ReAu11Bi6Sb12Te6 (space group P3); r2SCAN; shear modulus: 23 GPa; Young's modulus: 63 GPa
Sr3GeSe3S (space group R3m); r2SCAN+rVV10; shear modulus: 23 GPa; Young's modulus: 59 GPa
TaW3Ir4Pt4 (space group Amm2); r2SCAN; shear modulus: 149 GPa; Young's modulus: 388 GPa
RhTi3Se6 (space group R-3); r2SCAN; shear modulus: 29 GPa; Young's modulus: 76 GPa
CaLa3Ga4 intermetallic (space group Pmmn); r2SCAN+rVV10; shear modulus: 18 GPa; Young's modulus: 47 GPa
NiP (space group P63/mmc); r2SCAN; shear modulus: 72 GPa; Young's modulus: 190 GPa
CsHf2ZrTiN5 (space group R3m); r2SCAN+rVV10; shear modulus: 104 GPa; Young's modulus: 261 GPa
NaY2Al7C7 (sodium yttrium aluminum carbide) (space group P6_3/mmc); r2SCAN; shear modulus: 107 GPa; Young's modulus: 252 GPa
ScTiNiSi2 (scandium titanium nickel silicide) (space group Pmmn); r2SCAN; shear modulus: 96 GPa; Young's modulus: 235 GPa
MgNaGeSe3 (space group C2/m); r2SCAN+rVV10; shear modulus: 22 GPa; Young's modulus: 55 GPa
In6Al6SbAs11 (space group P2221); r2SCAN+rVV10; shear modulus: 34 GPa; Young's modulus: 88 GPa
Os4Ni2Ca2KP6 (space group I4/mmm); r2SCAN; shear modulus: 53 GPa; Young's modulus: 133 GPa
Sr2Ca2Be3(SO4)F12 (space group P-4); r2SCAN+rVV10; shear modulus: 39 GPa; Young's modulus: 103 GPa
Ta12W4InSe7 (tantalum tungsten indium selenide) (space group P4mm); r2SCAN+rVV10; shear modulus: 68 GPa; Young's modulus: 169 GPa
Rb2CdSnS4 (rubidium cadmium tin sulfide) (space group C2/c); r2SCAN; shear modulus: 11 GPa; Young's modulus: 29 GPa
Fe5CoAl6 intermetallic (space group P2/m); r2SCAN; shear modulus: 76 GPa; Young's modulus: 187 GPa
K2MgAu9 intermetallic (space group P-6m2); r2SCAN; shear modulus: 26 GPa; Young's modulus: 71 GPa
Pd11Ag24Te (palladium silver telluride) (space group Cm); r2SCAN; shear modulus: 36 GPa; Young's modulus: 97 GPa
PbNi2V2O8 (space group R-3); r2SCAN+U; shear modulus: 42 GPa; Young's modulus: 109 GPa
CaB2O2(OH)4 (space group C2/c); r2SCAN; shear modulus: 42 GPa; Young's modulus: 106 GPa
TiAg4SiS6 (space group P3); r2SCAN; shear modulus: 23 GPa; Young's modulus: 63 GPa
Ni4GaGe (nickel gallium germanide) (space group Pmn2_1); r2SCAN; shear modulus: 69 GPa; Young's modulus: 185 GPa
CuBe3AlO5 (space group P63mc); r2SCAN+U; shear modulus: 116 GPa; Young's modulus: 294 GPa
LaYO4 (space group Cm); r2SCAN; shear modulus: 57 GPa; Young's modulus: 152 GPa
Ca7Al4Ge6 (calcium aluminum germanide) (space group C2/m); r2SCAN; shear modulus: 37 GPa; Young's modulus: 90 GPa
La4Ga2O (space group I4/mmm); r2SCAN+rVV10; shear modulus: 25 GPa; Young's modulus: 65 GPa
Al2N3H3 (space group P2_1); r2SCAN; shear modulus: 39 GPa; Young's modulus: 92 GPa
BeBaSi2S6 (space group I4/mcm); r2SCAN+rVV10; shear modulus: 18 GPa; Young's modulus: 46 GPa
Ir2Pt intermetallic (space group P-3m1); r2SCAN; shear modulus: 144 GPa; Young's modulus: 377 GPa
Ba2Y2Bi3 intermetallic (space group R-3m); r2SCAN+rVV10; shear modulus: 12 GPa; Young's modulus: 31 GPa
AgYCa2AsBr5 (space group P3m1); r2SCAN+rVV10; shear modulus: 12 GPa; Young's modulus: 30 GPa
Ta6Pd16Al7 intermetallic (space group Fm-3m); LDA; shear modulus: 74 GPa; Young's modulus: 197 GPa